Calculated properties

- TiMoSTe3 in P3m1, vanadium substitutional on Ti, site fraction 1/4: vdW-DF-cx (remark: doubtful: the moment doesn't fit the electron count, so bands are partly filled on this k-mesh) M_tot per cell 1.453 μB, highest spin moment of any atom 1.058 μB